Relaxed structures from a DFT study of Ru on Al's site in Ga3AlAs4 (P-43m)

They can include metastable forms and reference structures, such as a clean host or a free molecule. Learned potentials proposed many of the starting structures, and made any amorphous part.

A periodic cell (Al5As24Ga18Ru, charge -1), relaxed in r2SCAN:
48
Lattice="-5.6712 -5.6712 5.6712 -5.6712 5.6712 5.6712 -5.6712 0 -11.3425" pbc="T T T"
Ga -8.608 0.004 -8.401
As -7.093 1.426 -7.084
Ga -8.556 -2.904 -5.672
Al -5.677 0.007 -5.661
Ga -8.493 2.899 -5.707
As -10.038 -4.405 -4.381
As -7.129 -1.424 -4.28
As -9.932 1.486 -4.272
Ga -11.323 -2.905 -2.898
Ga -8.522 0.029 -2.86
Ga -11.371 2.917 -2.856
Ga -5.69 -2.816 -2.849
Ga -2.812 0.01 -2.801
As -9.93 -1.425 -1.451
As -15.483 -1.284 -1.501
As -12.75 1.434 -1.454
As -7.105 -4.246 -1.438
As -4.282 -1.403 -1.422
As -7.089 1.421 -1.416
As -9.919 4.276 -1.411
Ga -8.509 -2.816 -0.002
Al -11.342 0.008 -0.027
Al -5.679 0.006 0.027
Ga -8.508 2.848 -0.001
As -9.911 -4.246 1.435
As -12.736 -1.404 1.422
As -9.927 1.421 1.415
As -4.269 1.432 1.45
As -7.096 4.277 1.409
As -7.088 -1.43 1.453
As -1.528 -1.28 1.497
Ga -11.326 -2.817 2.846
Ga -14.205 0.009 2.798
Ga -5.69 -2.905 2.896
Ga -8.495 0.028 2.859
Ga -5.646 2.915 2.851
As -9.887 -1.423 4.278
As -4.312 -1.438 4.312
As -7.083 1.486 4.271
As -6.978 -4.405 4.378
Ga -8.458 -2.903 5.668
Al -11.339 0.009 5.66
Al -5.673 0.035 5.671
Ga -8.52 2.902 5.705
Ru -5.67 5.414 5.667
As -7.029 -1.44 7.029
As -9.922 1.428 7.083
Ga -8.408 0.004 8.395

A periodic cell (Al5As24Ga18Ru, charge -1, atomic moments summing to 1.5 μB), relaxed in r2SCAN:
48
Lattice="-5.6712 -5.6712 5.6712 -5.6712 5.6712 5.6712 -5.6712 0 -11.3425" pbc="T T T"
As -7.12 1.424 -7.089
Ga -8.531 -2.894 -5.664
Al -5.696 0.004 -5.691
Ga -8.525 2.888 -5.693
As -7.108 -1.423 -4.272
As -9.932 1.449 -4.266
As -9.926 -4.357 -4.246
Ga -11.33 -2.887 -2.858
Ga -14.132 -0.018 -2.873
Ga -8.515 0.015 -2.856
Ga -2.867 0.012 -2.878
Ga -11.363 2.88 -2.857
Ga -5.68 -2.821 -2.835
As -7.064 -4.24 -1.388
As -9.928 -1.415 -1.435
As -4.26 -1.405 -1.43
As -15.591 -1.312 -1.419
As -12.745 1.417 -1.434
As -7.088 1.42 -1.424
As -9.923 4.259 -1.413
Ga -8.509 -2.818 -0.002
Al -11.341 0.002 -0.003
Al -5.675 0.002 0.003
Ru -0.003 0.002 -0.001
Ga -8.508 2.84 -0.002
As -9.953 -4.241 1.385
As -12.755 -1.406 1.429
As -7.088 -1.417 1.432
As -1.424 -1.315 1.424
As -9.926 1.421 1.423
As -4.27 1.418 1.432
As -7.092 4.26 1.411
Ga -11.335 -2.822 2.833
Ga -5.685 -2.887 2.853
Ga -14.147 0.01 2.874
Ga -8.5 0.015 2.853
Ga -2.883 -0.018 2.87
Ga -5.651 2.883 2.854
As -7.094 -4.352 4.245
As -4.284 -1.451 4.282
As -9.91 -1.418 4.268
As -7.082 1.449 4.264
Ga -8.488 -2.889 5.656
Al -11.322 0.007 5.689
Al -5.673 0.003 5.671
Ga -8.486 2.89 5.69
As -7.061 -1.45 7.058
As -9.893 1.426 7.086

A periodic cell (Al5As24Ga18Ru, charge +1), relaxed in r2SCAN:
48
Lattice="-5.6712 -5.6712 5.6712 -5.6712 5.6712 5.6712 -5.6712 0 -11.3425" pbc="T T T"
Ga -8.504 0.034 -8.499
As -7.093 1.435 -7.077
Ga -8.501 -2.822 -5.71
Al -5.674 0.002 -5.659
Ga -8.51 2.848 -5.637
As -9.97 -4.285 -4.297
As -7.101 -1.426 -4.258
As -9.916 1.411 -4.25
Ga -11.375 -2.824 -2.833
Ga -8.493 -0.004 -2.828
Ga -2.84 -0.031 -2.833
Ga -11.3 2.841 -2.839
Ga -5.664 2.828 -2.828
As -9.916 -1.429 -1.427
As -4.276 -1.415 -1.42
As -12.759 1.432 -1.434
As -7.083 1.415 -1.411
As -9.924 4.265 -1.41
Ga -8.507 -2.85 -0.005
Al -11.339 0 -0.017
Al -5.677 0.002 0.017
Ru -0.009 0.009 0.007
Ga -8.507 2.831 -0.004
As -9.912 -4.255 1.429
As -12.739 -1.417 1.418
As -7.097 -1.432 1.423
As -1.387 -1.381 1.382
As -9.928 1.415 1.408
As -4.258 1.434 1.436
As -7.091 4.265 1.407
Ga -5.639 -2.823 2.828
Ga -14.173 -0.033 2.827
Ga -8.519 -0.006 2.823
Ga -11.349 2.828 2.822
Ga -5.715 2.846 2.838
As -4.25 -1.403 4.247
As -12.772 1.415 4.234
As -7.099 1.41 4.248
As -7.046 -4.284 4.294
As -9.912 -1.425 4.253
Ga -8.506 2.845 5.633
Ga -8.512 -2.823 5.706
Al -11.341 0 5.655
Al -5.674 0.013 5.672
As -7.097 -1.4 7.098
As -9.925 1.434 7.075
Ga -8.514 0.038 8.498
As -9.97 -1.368 9.971

A periodic cell (Al5As24Ga18Ru, charge +3, atomic moments summing to 1.5 μB), relaxed in r2SCAN:
48
Lattice="-5.6712 -5.6712 5.6712 -5.6712 5.6712 5.6712 -5.6712 0 -11.3425" pbc="T T T"
As -7.032 -1.354 -9.972
Ga -8.53 0.067 -8.478
As -7.093 1.442 -7.069
Ga -8.482 -2.814 -5.721
Al -5.682 -0.001 -5.649
Ga -8.496 2.831 -5.605
As -9.967 -4.275 -4.293
As -9.916 1.4 -4.251
As -7.095 -1.432 -4.249
As -4.258 1.422 -4.239
Ga -2.873 -0.042 -2.856
Ga -11.388 -2.819 -2.82
Ga -8.487 -0.015 -2.822
Ga -11.263 2.814 -2.816
Ga -5.679 2.826 -2.832
As -7.088 -4.245 -1.438
As -9.899 -1.441 -1.427
As -4.274 -1.405 -1.407
As -12.748 1.433 -1.426
As -7.089 1.418 -1.414
As -9.926 4.282 -1.409
Ga -8.509 -2.873 0
Al -11.316 -0.007 -0.021
Al -5.701 -0.01 0.02
Ga -8.501 2.827 -0.003
As -12.737 -1.4 1.408
As -7.116 -1.443 1.426
As -9.918 1.42 1.407
As -4.272 1.435 1.428
As -7.088 4.287 1.405
Ga -5.626 -2.819 2.818
Ga -14.145 -0.04 2.848
Ga -8.531 -0.018 2.819
Ga -11.341 2.823 2.819
Ga -5.751 2.818 2.813
As -9.922 -1.432 4.246
As -4.248 -1.413 4.244
As -7.097 1.397 4.248
As -7.05 -4.281 4.299
Al -11.334 0.002 5.645
Ga -8.517 2.821 5.602
Ru -5.676 -5.652 5.678
Ga -8.535 -2.816 5.716
Al -5.669 0.007 5.669
As -7.097 -1.407 7.097
As -9.925 1.438 7.072
Ga -8.481 0.069 8.47
As -9.995 -1.343 9.981

A periodic cell (Al5As24Ga18Ru, charge -3, atomic moments summing to 1.5 μB), relaxed in r2SCAN:
48
Lattice="-5.6712 -5.6712 5.6712 -5.6712 5.6712 5.6712 -5.6712 0 -11.3425" pbc="T T T"
As -7.076 1.4 -7.125
As -9.965 -1.446 -7.046
Al -5.665 0.022 -5.689
Ga -8.5 2.852 -5.738
Ga -8.558 -2.88 -5.608
As -10.009 -4.38 -4.35
As -7.091 -1.377 -4.262
As -9.944 1.464 -4.267
Ga -11.276 -2.886 -2.896
Ga -14.137 -0.056 -2.865
Ga -8.522 0.045 -2.854
Ga -5.688 -2.795 -2.823
Ga -2.8 0.051 -2.811
Ga -11.417 2.867 -2.837
As -7.098 -4.227 -1.399
As -15.555 -1.363 -1.44
As -9.937 -1.375 -1.422
As -4.248 -1.408 -1.418
As -12.783 1.409 -1.401
As -7.078 1.439 -1.426
As -9.925 4.26 -1.424
Ga -8.508 -2.767 -0.001
Al -11.362 0.014 0.008
Al -5.658 0.014 -0.008
Ga -8.51 2.855 -0.002
As -9.916 -4.229 1.399
As -12.767 -1.41 1.418
As -7.08 -1.374 1.421
As -1.465 -1.37 1.441
As -9.941 1.44 1.426
As -4.235 1.409 1.398
As -7.093 4.26 1.419
Ga -11.33 -2.8 2.821
Ga -14.211 0.05 2.808
Ga -5.6 2.869 2.835
Ga -5.735 -2.885 2.89
Ga -2.879 -0.054 2.86
Ga -8.496 0.045 2.852
As -6.996 -4.381 4.343
As -9.925 -1.382 4.26
As -7.073 1.464 4.266
Ga -8.453 -2.882 5.601
Al -11.351 0.021 5.688
Al -5.673 -0.004 5.671
Ga -8.518 2.849 5.734
Ru -5.674 5.495 5.674
As -7.048 -1.449 7.044
As -9.939 1.399 7.123

A periodic cell (Al5As24Ga18Ru, charge -2, atomic moments summing to 0.7 μB), relaxed in r2SCAN:
48
Lattice="-5.6712 -5.6712 5.6712 -5.6712 5.6712 5.6712 -5.6712 0 -11.3425" pbc="T T T"
As -7.114 1.431 -7.09
As -9.983 -1.461 -7.023
Al -11.342 0.022 -5.67
Al -5.693 0.02 -5.681
Ga -8.506 2.923 -5.713
Ru -11.339 5.462 -5.672
Ga -8.559 -2.922 -5.631
As -9.994 -4.435 -4.324
As -7.121 -1.407 -4.274
As -9.935 1.491 -4.273
Ga -11.297 -2.919 -2.893
Ga -14.076 -0.018 -2.926
Ga -8.524 0.041 -2.862
Ga -5.69 -2.801 -2.834
Ga -2.832 0.04 -2.845
Ga -11.381 2.917 -2.846
As -15.514 -1.28 -1.49
As -7.075 -4.226 -1.393
As -9.93 -1.404 -1.444
As -4.267 -1.387 -1.431
As -12.747 1.428 -1.435
As -7.085 1.433 -1.422
As -9.917 4.278 -1.403
Ga -8.506 -2.788 0.002
Al -11.34 0.015 -0.009
Al -5.672 0.014 0.013
Ga -8.506 2.854 0.001
As -9.937 -4.229 1.396
As -12.74 -1.391 1.435
As -7.08 -1.405 1.448
As -9.927 1.435 1.427
As -4.262 1.427 1.436
As -7.092 4.279 1.405
As -1.493 -1.28 1.491
Ga -11.321 -2.805 2.838
Ga -14.173 0.037 2.845
Ga -5.629 2.916 2.844
Ga -5.711 -2.918 2.893
Ga -8.488 0.042 2.863
Ga -2.933 -0.02 2.927
As -7.012 -4.433 4.325
As -9.891 -1.405 4.276
As -7.074 1.491 4.275
Ga -8.449 -2.92 5.628
Al -11.319 0.023 5.683
Ga -8.502 2.924 5.715
As -7.026 -1.463 7.026
As -9.896 1.433 7.093

A periodic cell (Al5As24Ga18Ru, charge -2, atomic moments summing to 2.2 μB), relaxed in r2SCAN:
48
Lattice="-5.6712 -5.6712 5.6712 -5.6712 5.6712 5.6712 -5.6712 0 -11.3425" pbc="T T T"
As -7.079 1.404 -7.117
Al -5.666 0.012 -5.693
Ga -8.513 2.837 -5.725
Ga -8.53 -2.845 -5.637
As -9.955 -4.282 -4.281
As -7.077 -1.393 -4.256
As -9.928 1.429 -4.261
Ga -11.308 -2.845 -2.857
Ga -5.671 -2.815 -2.825
Ga -14.189 -0.049 -2.82
Ga -8.511 0.018 -2.843
Ga -2.816 0.038 -2.824
Ga -11.39 2.829 -2.84
As -7.086 -4.242 -1.403
As -9.929 -1.388 -1.405
As -4.239 -1.415 -1.417
As -12.782 1.404 -1.398
As -7.083 1.43 -1.421
As -9.927 4.253 -1.43
Ga -8.508 -2.812 -0.002
Al -11.361 0.008 0.014
Al -5.656 0.009 -0.014
Ga -8.509 2.853 -0.003
As -9.93 -4.243 1.402
As -12.775 -1.416 1.417
As -7.086 -1.389 1.403
As -9.932 1.431 1.419
As -4.233 1.405 1.397
As -7.09 4.252 1.427
Ga -11.344 -2.815 2.823
Ga -14.198 0.038 2.82
Ga -8.505 0.017 2.84
Ga -2.828 -0.05 2.816
Ga -5.626 2.83 2.837
Ga -5.706 -2.845 2.853
As -7.058 -4.283 4.278
As -9.939 -1.392 4.254
As -4.266 -1.424 4.265
As -7.088 1.428 4.259
As -4.282 4.273 4.276
Ga -8.484 -2.846 5.63
Al -11.351 0.011 5.692
Al -5.674 -0.008 5.672
Ga -8.503 2.835 5.72
Ru -5.674 5.662 5.672
As -7.079 -1.426 7.077
As -9.937 1.404 7.114
As -7.066 4.268 7.067

A periodic cell (Al5As24Ga18Ru, atomic moments summing to 0.7 μB), relaxed in r2SCAN:
48
Lattice="-5.6712 -5.6712 5.6712 -5.6712 5.6712 5.6712 -5.6712 0 -11.3425" pbc="T T T"
Ga -8.558 0.026 -8.452
As -7.086 1.429 -7.081
Ga -8.522 -2.853 -5.695
Al -11.342 0.024 -5.669
Al -5.669 0.006 -5.659
Ga -8.494 2.867 -5.674
Ru -11.341 5.573 -5.67
As -9.987 -4.324 -4.332
As -12.732 -1.414 -4.274
As -7.111 -1.42 -4.268
As -9.921 1.449 -4.263
Ga -11.346 -2.86 -2.863
Ga -14.123 0.026 -2.888
Ga -11.333 2.884 -2.858
Ga -5.681 -2.823 -2.844
Ga -8.505 0.018 -2.843
Ga -2.826 -0.005 -2.814
As -7.103 -4.245 -1.434
As -9.921 -1.422 -1.439
As -4.272 -1.409 -1.416
As -15.541 -1.33 -1.438
As -12.744 1.442 -1.442
As -7.081 1.423 -1.411
As -9.92 4.272 -1.414
Ga -8.504 -2.823 -0.001
Al -11.336 0.009 -0.019
Al -5.673 0.007 0.023
Ga -8.503 2.846 -0.001
As -9.908 -4.245 1.432
As -12.735 -1.409 1.418
As -7.087 -1.425 1.442
As -1.471 -1.329 1.444
As -9.925 1.425 1.414
As -4.264 1.442 1.442
As -7.09 4.273 1.416
Ga -11.327 -2.824 2.845
Ga -14.184 -0.009 2.814
Ga -8.504 0.017 2.844
Ga -5.663 -2.862 2.864
Ga -5.676 2.884 2.856
As -7.026 -4.325 4.337
As -9.901 -1.416 4.269
As -4.28 -1.415 4.277
As -7.088 1.45 4.264
Ga -8.488 -2.85 5.691
Al -11.344 0.009 5.661
Ga -8.513 2.866 5.676
As -9.924 1.428 7.086

A periodic cell (Al5As24Ga18Ru, charge +2, atomic moments summing to 0.8 μB), relaxed in r2SCAN:
48
Lattice="-5.6712 -5.6712 5.6712 -5.6712 5.6712 5.6712 -5.6712 0 -11.3425" pbc="T T T"
As -7.093 1.434 -7.082
Ga -8.487 -2.821 -5.722
Al -5.68 -0.001 -5.657
Ga -8.494 2.838 -5.622
As -9.976 -4.284 -4.29
As -7.1 -1.432 -4.253
As -9.911 1.405 -4.256
As -12.706 4.296 -4.29
As -12.765 -1.409 -4.244
Ga -2.862 -0.04 -2.852
Ga -11.375 -2.819 -2.823
Ga -8.486 -0.01 -2.825
Ga -14.156 0.052 -2.849
Ga -11.28 2.833 -2.841
Ga -5.672 2.826 -2.834
As -7.094 -4.25 -1.434
As -9.91 -1.43 -1.428
As -4.281 -1.407 -1.413
As -12.744 1.433 -1.434
As -7.083 1.419 -1.414
As -9.926 4.272 -1.409
Ga -8.506 -2.848 -0.005
Al -11.325 0.002 -0.018
Al -5.689 0.003 0.018
Ga -8.506 2.827 -0.004
As -9.92 -4.247 1.425
As -12.734 -1.407 1.411
As -7.1 -1.434 1.426
As -9.927 1.419 1.41
As -4.275 1.438 1.437
As -7.091 4.273 1.407
Ga -5.637 -2.821 2.82
Ga -14.155 -0.042 2.845
Ga -8.528 -0.012 2.82
Ga -2.857 0.05 2.845
Ga -11.344 2.827 2.826
Ga -5.736 2.84 2.84
As -9.916 -1.431 4.25
As -4.25 -1.415 4.246
As -7.042 -4.282 4.289
As -7.101 1.403 4.252
As -4.324 4.312 4.302
Ga -8.521 2.832 5.615
Ru -5.682 -5.653 5.679
Ga -8.528 -2.822 5.718
Al -11.336 -0.001 5.654
Al -5.671 0.009 5.67
As -9.924 1.431 7.083

A periodic cell (Al11As48Ga36Ru, charge -1, atomic moments summing to 1.5 μB), relaxed in r2SCAN:
96
Lattice="5.6712 11.3425 5.6712 5.6712 5.6712 -11.3425 -5.6712 11.3425 -5.6712" pbc="T T T"
As 1.352 18.377 -15.563
Ga 0.004 14.193 -14.194
Ga 2.826 17.028 -14.168
As 4.251 12.752 -12.754
As 1.422 15.59 -12.748
As 4.263 18.431 -12.746
Al 5.667 11.33 -11.338
Ga 2.827 14.165 -11.334
Al -0.002 17.007 -11.342
Al 5.672 17.012 -11.339
Ga 2.844 19.855 -11.334
As 4.253 9.915 -9.923
As 1.405 12.739 -9.922
As -1.424 15.59 -9.926
As 4.258 15.588 -9.925
As 1.418 18.426 -9.926
As 4.26 21.276 -9.921
Ga 2.885 5.668 -8.542
Ga 5.689 8.513 -8.49
Ga 2.835 11.325 -8.506
Ga -0.023 14.152 -8.507
Ga 5.681 14.175 -8.499
Ga 2.835 17.002 -8.507
Ga 5.677 19.85 -8.511
Ga 2.837 22.689 -8.501
Ga 8.5 22.682 -8.511
As 4.258 7.093 -7.079
As 1.406 9.919 -7.083
As 7.092 9.94 -7.065
As -1.444 12.738 -7.082
As 4.258 12.75 -7.087
As 1.405 15.576 -7.098
As 7.103 15.597 -7.095
As 4.263 18.42 -7.095
As 9.932 18.399 -7.064
As 1.414 21.262 -7.089
As 7.076 21.276 -7.088
As 4.256 24.107 -7.089
Ga 2.832 8.501 -5.667
Al -0.017 11.333 -5.666
Ru -5.635 11.368 -5.709
Al 5.686 11.36 -5.656
Ga 2.832 14.168 -5.676
Ga 8.562 14.213 -5.67
Al -0.009 16.985 -5.679
Al 5.689 17.009 -5.675
Ga 2.839 19.836 -5.68
Ga 8.515 19.844 -5.701
Al 5.654 22.679 -5.674
Ga -2.885 14.128 -5.644
As -1.438 9.92 -4.255
As 4.258 9.929 -4.257
As 1.41 12.754 -4.253
As 7.114 12.785 -4.256
As -1.434 15.573 -4.26
As 4.266 15.584 -4.267
As 10.038 15.664 -4.317
As 1.421 18.398 -4.283
As 7.103 18.431 -4.262
As 1.409 7.083 -4.249
As 4.244 21.258 -4.249
Ga 0.024 19.83 -2.856
Ga 2.822 5.656 -2.828
Ga -0.015 8.509 -2.839
Ga 5.667 8.499 -2.836
Ga 2.836 11.341 -2.832
Ga -0.002 14.178 -2.829
Ga 5.684 14.179 -2.832
Ga -2.831 17.006 -2.829
Ga 2.85 17.002 -2.849
Ga 5.675 19.834 -2.844
Ga 2.791 22.642 -2.81
As 1.405 4.236 -1.411
As 4.249 7.076 -1.413
As 1.413 9.922 -1.415
As 4.259 12.758 -1.416
As 1.423 15.601 -1.422
As 7.113 15.603 -1.431
As -1.408 18.427 -1.43
As 4.268 18.41 -1.425
As 1.357 21.233 -1.383
Ga 2.839 8.506 0.007
Al 5.671 11.337 0.006
Ga 2.839 14.182 0
Ga 8.498 14.167 0
Al 0.005 17.018 -0.004
Al 5.686 17.004 -0.012
Ga 2.829 19.837 -0.029
As 1.418 7.078 1.419
As 4.257 9.922 1.42
As 1.413 12.76 1.404
As 7.083 12.751 1.425
As 4.259 15.602 1.41
As 1.423 18.426 1.414
Ga 2.847 11.366 2.836
Ga 5.645 14.157 2.844

A periodic cell (Al11As48Ga36Ru, charge +1), relaxed in r2SCAN with forces of up to 0.13 eV/Å left:
96
Lattice="5.6712 11.3425 5.6712 5.6712 5.6712 -11.3425 -5.6712 11.3425 -5.6712" pbc="T T T"
As 1.372 18.384 -15.637
Ga 2.844 11.341 -14.167
Ga 0.03 14.186 -14.181
Ga 2.837 16.988 -14.174
As 4.256 12.765 -12.754
As 4.248 18.436 -12.763
As 4.248 24.09 -12.761
As 1.416 15.6 -12.746
Ga 2.835 8.508 -11.307
Al 0.001 11.347 -11.334
Al 5.671 11.35 -11.339
Ga -2.825 14.187 -11.347
Ga 2.844 14.181 -11.333
Al 0.002 17.021 -11.335
Al 5.671 17.013 -11.339
Ga 2.835 19.848 -11.336
Al 5.668 22.68 -11.341
As 4.251 9.94 -9.921
As 1.415 12.766 -9.924
As 7.084 12.767 -9.925
As -1.416 15.602 -9.926
As 4.254 15.606 -9.919
As 1.416 18.435 -9.92
As 7.093 18.44 -9.916
As 4.256 21.27 -9.923
As 7.088 24.089 -9.922
Ga 2.834 5.699 -8.508
Ga -0.008 8.516 -8.492
Ga 5.639 8.505 -8.506
Ga 8.495 11.337 -8.517
Ga -2.841 11.372 -8.504
Ga 2.828 11.354 -8.496
Ga 0.004 14.191 -8.506
Ga 5.663 14.178 -8.508
Ga 2.832 17.019 -8.5
Ga 8.501 16.987 -8.509
Ga 5.669 19.851 -8.5
Ga 2.838 22.685 -8.507
As 4.249 7.09 -7.078
As 1.413 9.931 -7.083
As 7.091 9.911 -7.098
As -1.41 12.761 -7.089
As 4.253 12.764 -7.083
As 1.412 15.608 -7.078
As 7.074 15.602 -7.085
As 4.25 18.435 -7.084
As 1.414 21.273 -7.089
As 7.095 21.261 -7.083
As 4.262 24.11 -7.102
As 9.963 18.385 -7.043
Al 0.004 5.676 -5.667
Ga 2.832 8.52 -5.664
Al 0.005 11.35 -5.665
Al 5.676 11.344 -5.682
Ga -2.839 14.176 -5.7
Ga 2.831 14.183 -5.67
Ga 8.503 14.182 -5.702
Al -0.015 17.016 -5.663
Al 5.66 17.018 -5.668
Ga 2.826 19.85 -5.673
Ga -2.84 8.514 -5.636
As 1.415 7.093 -4.252
As -1.405 9.929 -4.251
As 4.26 9.937 -4.256
As 1.419 12.764 -4.251
As 7.099 12.768 -4.257
As 4.249 15.602 -4.253
As 9.971 15.646 -4.306
As -1.43 15.582 -4.249
As 1.41 18.439 -4.239
As 7.074 18.434 -4.249
As 4.237 21.267 -4.244
Ga 0.031 2.836 -2.83
Ga 2.843 5.682 -2.839
Ga 0.006 8.509 -2.824
Ga 5.67 8.512 -2.837
Ga 2.838 11.347 -2.836
Ga 0.003 14.177 -2.832
Ga 5.665 14.179 -2.842
Ga 2.83 17.013 -2.829
Ga -0.035 19.853 -2.835
As 1.418 4.268 -1.417
As 4.255 7.094 -1.414
As 1.419 9.935 -1.414
As 4.254 12.764 -1.417
As 1.415 15.598 -1.41
As 7.093 15.595 -1.428
As 4.237 18.44 -1.407
As 1.364 21.313 -1.368
Ru -0.002 0.013 -0.002
Ga 2.83 8.507 -0.005
Al 5.67 11.347 -0.008
Ga 2.839 14.179 0.002
As 4.253 9.932 1.406
As 7.089 12.763 1.407
As 4.258 15.588 1.428

A periodic cell (Al11As48Ga36Ru, charge -2, atomic moments summing to 2.2 μB), relaxed in r2SCAN:
96
Lattice="5.6712 11.3425 5.6712 5.6712 5.6712 -11.3425 -5.6712 11.3425 -5.6712" pbc="T T T"
As 1.414 15.598 -12.781
Ga 2.825 14.183 -11.361
Al -0.005 17.005 -11.362
Ga 2.842 19.86 -11.341
As 4.26 9.903 -9.935
As 1.419 12.756 -9.931
As -1.423 15.593 -9.933
As 4.256 15.589 -9.932
As 1.414 18.425 -9.936
As 4.258 21.278 -9.925
Ga 5.713 8.487 -8.521
Ga 2.845 11.323 -8.526
Ga -0.016 14.161 -8.511
Ga 5.687 14.183 -8.499
Ga 2.84 17.01 -8.514
Ga 0 19.843 -8.506
Ga 5.678 19.855 -8.512
Ga 2.831 22.683 -8.495
Ga 5.627 25.53 -8.525
As 4.254 7.079 -7.106
As 1.411 9.922 -7.097
As 7.088 9.941 -7.074
As -1.433 12.75 -7.091
As 4.254 12.752 -7.096
As 1.416 15.584 -7.101
As 7.111 15.591 -7.087
As 4.266 18.422 -7.095
As 1.413 21.262 -7.079
As 7.082 21.279 -7.094
As 4.247 24.09 -7.07
Ga 2.833 8.489 -5.69
Al -0.017 11.334 -5.678
Al 5.665 11.339 -5.66
Ga 2.838 14.171 -5.673
Al 0.013 17.01 -5.68
Al 5.696 17.006 -5.675
Ga 2.85 19.84 -5.673
Ga 8.525 19.824 -5.718
Al 5.672 22.678 -5.678
Ga -2.847 14.158 -5.631
Ga 8.527 14.187 -5.623
As 1.413 7.084 -4.254
As -1.436 9.927 -4.26
As 4.243 9.912 -4.258
As -4.287 12.73 -4.288
As 1.408 12.753 -4.258
As -1.401 15.613 -4.257
As 4.265 15.591 -4.261
As 9.961 15.622 -4.285
As 1.429 18.414 -4.272
As 7.114 18.415 -4.26
As 4.276 21.258 -4.269
As 7.072 12.743 -4.244
Ga -2.856 11.387 -2.859
Ga 8.524 16.954 -2.851
Ga 5.686 19.825 -2.859
Ga 2.819 5.651 -2.828
Ga -0.017 8.511 -2.848
Ga 2.831 11.338 -2.833
Ga 0.002 14.188 -2.831
Ga 5.67 14.169 -2.824
Ga -2.819 17.021 -2.821
Ga 2.85 17.011 -2.842
Ga 0.05 19.858 -2.818
Ga 2.822 22.626 -2.821
As 1.41 4.231 -1.413
As -1.42 7.081 -1.422
As 4.248 7.08 -1.419
As 1.412 9.918 -1.417
As -1.407 12.764 -1.409
As 4.25 12.75 -1.407
As 1.42 15.606 -1.416
As 7.074 15.586 -1.397
As -1.411 18.447 -1.414
As 4.275 18.418 -1.426
As 1.389 21.292 -1.384
Al -0.001 5.656 -0.004
Ga 2.845 8.512 0.014
Al 0 11.346 -0.002
Al 5.669 11.335 0.022
Ga 2.833 14.184 0.004
Ga 8.486 14.155 0.011
Al 0.003 17.033 0.001
Al 5.666 17.006 -0.001
Ga 2.82 19.858 -0.047
Ru 0.002 22.68 -0.001
As 1.418 7.079 1.417
As 4.257 9.92 1.437
As 7.085 12.745 1.44
As 1.407 12.76 1.405
As 4.251 15.607 1.41
As 1.416 18.448 1.415
Ga 2.821 17.016 2.82
Ga 2.854 11.383 2.853
Ga 5.627 14.15 2.852
As 4.286 12.722 4.285

A periodic cell (Al11As48Ga36Ru, atomic moments summing to 0.7 μB), relaxed in r2SCAN:
96
Lattice="5.6712 11.3425 5.6712 5.6712 5.6712 -11.3425 -5.6712 11.3425 -5.6712" pbc="T T T"
Ga 2.836 11.346 -14.175
Ga 0.018 14.189 -14.182
As 4.248 24.096 -12.762
As 1.427 15.594 -12.746
Al -0.02 11.356 -11.328
Ga 2.842 14.173 -11.334
Al 0.004 17.014 -11.343
Ga 2.836 19.853 -11.341
Al 5.672 22.694 -11.34
As 4.256 9.913 -9.934
As 1.42 12.756 -9.92
As -1.414 15.596 -9.928
As 4.256 15.602 -9.922
As 1.417 18.433 -9.925
As 7.075 18.446 -9.937
As 4.247 21.283 -9.928
Ga 2.863 5.682 -8.538
Ga -0.001 8.507 -8.505
Ga 5.671 8.472 -8.534
Ga 2.84 11.331 -8.508
Ga -2.857 11.351 -8.474
Ga 0.004 14.183 -8.506
Ga 5.671 14.179 -8.505
Ga 2.834 17.018 -8.503
Ga 8.488 17.026 -8.52
Ga 5.661 19.861 -8.51
Ga 2.832 22.697 -8.505
As 4.257 7.087 -7.087
As 1.416 9.925 -7.086
As 7.084 9.91 -7.103
As -1.407 12.76 -7.084
As 4.253 12.758 -7.091
As 1.413 15.607 -7.08
As 7.083 15.608 -7.092
As 4.251 18.438 -7.087
As 9.897 18.444 -7.094
As 1.412 21.275 -7.089
As 7.061 21.292 -7.092
As 4.254 24.113 -7.093
Ga 2.834 2.835 -5.671
Al 0.021 5.676 -5.685
Ga -2.82 8.507 -5.65
Ga 2.837 8.508 -5.671
Al 0.006 11.342 -5.665
Al 5.68 11.346 -5.683
Ga -2.853 14.145 -5.671
Ga 2.834 14.179 -5.672
Ga 8.532 14.21 -5.686
Al -0.007 17.02 -5.658
Al 5.668 17.019 -5.673
Ga 2.829 19.854 -5.67
Ga 8.479 19.869 -5.681
As 4.261 9.933 -4.26
As -4.282 12.648 -4.289
As 1.419 12.762 -4.252
As 7.104 12.78 -4.267
As -1.427 15.583 -4.255
As 4.252 15.603 -4.258
As 10.024 15.649 -4.308
As 7.085 18.436 -4.261
As 1.426 7.083 -4.25
As -1.395 9.921 -4.243
As 1.408 18.451 -4.232
As 4.234 21.27 -4.236
Ga 2.84 5.661 -2.83
Ga 0.015 8.502 -2.825
Ga 5.67 8.508 -2.837
Ga -2.82 11.326 -2.825
Ga 2.842 11.346 -2.835
Ga 0.004 14.182 -2.83
Ga 5.671 14.181 -2.842
Ga 2.839 17.023 -2.834
Ga -0.01 19.878 -2.799
As 1.414 4.241 -1.413
As -1.41 7.086 -1.412
As 4.254 7.088 -1.414
As 1.426 9.93 -1.41
As -1.413 12.764 -1.412
As 4.256 12.765 -1.415
As 1.416 15.611 -1.418
As 7.11 15.598 -1.441
As 4.26 18.432 -1.415
As 1.384 21.307 -1.31
Al 0.003 5.662 0
Ga 2.843 8.509 0.008
Al -0.001 11.344 -0.002
Al 5.672 11.349 0.004
Ga 2.835 14.189 -0.004
As 1.413 7.09 1.414
As 4.254 9.938 1.423
As 7.085 12.763 1.425
As 4.255 15.615 1.401
As 1.423 18.429 1.42
Ga 2.828 5.666 2.828
Ga 5.66 14.187 2.828
Ru 5.634 11.395 5.62
